Simulation summary

reaction of adsorbed MoBr2 with adsorbed H to form adsorbed MoBr and adsorbed HBr on the Si-terminated (110) facet of Mo5Si3 by r2SCAN+rVV10//rev-vdW-DF2 (remark: the same calculation in rev-vdW-DF2 missed its lab check; no saddle, and the path may rise further; the top lies below the separated reactants or products) → E_max(proposed path) − ΣE(separately adsorbed reactants) 2.64 eV